Calculated properties

We ran RPA@r²SCAN on TaTiV3W [R3m] and found that its ΔH_mix relative to Ta2V3W (R-3m) and Ti2V3W (R-3m) is 1.530 meV atom⁻¹.